crystal	system	functional	remark	result
F adatom overlayer on Ru(0001)	surface cell area 1.02 nm²	RPBE//rev-vdW-DF2	-	mean reaction energy per adsorbate for forming the adlayer from F2(g), at 1.0 nm⁻² -2.75 eV; mean reaction energy per adsorbate for forming the adlayer from F2(g), at 3.9 nm⁻² -2.75 eV; mean reaction energy per adsorbate for forming the adlayer from F2(g), at 5.9 nm⁻² -2.75 eV; mean reaction energy per adsorbate for forming the adlayer from F2(g), at 7.9 nm⁻² -2.73 eV; mean reaction energy per adsorbate for forming the adlayer from F2(g), at 9.8 nm⁻² -2.63 eV; mean reaction energy per adsorbate for forming the adlayer from F2(g), at 11.8 nm⁻² -2.54 eV
an adlayer of SiH on Si/Ti-terminated C54-TiSi2(131) (axes a < b < c)	1.11 nm² cell	RPBE//rev-vdW-DF2	not checked against measurements	mean formation energy per adsorbate at 0.9 per nm², against SiH4(g) and H2(g) -0.66 eV; mean formation energy per adsorbate at 2.7 per nm², against SiH4(g) and H2(g) -0.59 eV; mean formation energy per adsorbate at 5.4 per nm², against SiH4(g) and H2(g) -0.38 eV; mean formation energy per adsorbate at 8.1 per nm², against SiH4(g) and H2(g) -0.26 eV; mean formation energy per adsorbate at 13.6 per nm², against SiH4(g) and H2(g) 0.04 eV; mean formation energy per adsorbate at 16.3 per nm², against SiH4(g) and H2(g) 0.27 eV